DFT results

Q: What does r²SCAN give for orthorhombic Cs₂PdIrO₄ (Amm2)?
A: The nearest neighbours (Ir–O) is 1.91 Å, the nearest neighbours (Pd–O) is 2.01 Å and the nearest neighbours (Cs–O) is 2.96 Å.

Q: What does r²SCAN give for cubic MgRh₂Ge (Fm3̄m)?
A: The absorption of a small sphere in water (400 to 700 nm) is 15 μm²/μm³ and the absorption of a small sphere in water (700 to 1350 nm) is 6.6 μm²/μm³.

Q: What does r2SCAN+rVV10 give for rhombohedral TlHoS₂ (R3̄m)?
A: The formation energy is -1.7 eV/atom.

Q: What does r2SCAN+rVV10 give for rhombohedral YHBrCl (R3m)?
A: The hole mass (in the ab plane) is 1.9 m_e and the hole mass (along c) is 1.2 m_e.